| compound | system | theory | remark | result |
|---|---|---|---|---|
| amorphous SiO₂ surface bearing 4.1 OH groups per nm² | reaction O-H* + SiH3(NEt2) → O-SiH3* + HNEt2 (first ligand exchange), cell cross-section 1.45 nm² parallel to the surface | RPBE//r²SCAN+rVV10 | not checked against measurements; one patch of a glass that a learned potential made | ΔE_ads before reaction (negative if bound) 0.01 eV; E(separated products) − E(separated reactants) -0.67 eV; reaction energy from separated reactants to separated products, best site found -0.65 eV; reaction energy from separated reactants to adsorbed products, before desorption -0.07 eV; energy needed to release the adsorbed product into the gas phase -0.59 eV |
| Si(111) with one H on each top Si atom | etch step H2O2(g) → H2O (near the surface, with no covalent bond to it) + O (on its neighbour Si and the site's own Si), with the surface's Si-Si (the named bond) parted (the first reaction of H2O2 near the Si-Si back bond of (*Si)3SiH), simulation cell with a 1.15 nm² cross-section parallel to the surface | HSE06-D3(BJ)//r²SCAN+rVV10 with a ωB97M-V cluster correction | not checked against measurements | adsorption energy of the reactant in the initial state, negative when bound -0.18 eV; reaction energy with the separated reactants as the zero of energy -4.70 eV |